DFT results

At the r2SCAN level, MgRu₂Sn₂ in No. 127 shows a states at the Fermi level of 0.36 per eV per atom. At the r2SCAN level, Ca₂Ni₃Ge₅ in No. 72 shows a states at the Fermi level of 0.34 per eV per atom. According to r2SCAN, Ti₁₂PtSn₃ in No. 47 has a states at the Fermi level of 0.76 per eV per atom. According to r2SCAN, Sc2MgC in P63/mmc has a states at the Fermi level of 0.37 per eV per atom.